Simulation summary

compound & case & theory & remark & removal energy at the easiest site found, with any ligands taken from the surface [eV] \\
\hline
H-terminated Si(111) (one H per top Si atom) with 5.2 HF per nm² adsorbed & removal of one surface atom as SiF3(g), surface area of 1.15 nm² per cell & rev-vdW-DF2//r²SCAN+rVV10 & not checked against measurements; a rebuilt layer, which a real surface needn't reach; an upper bound & 3.41 \\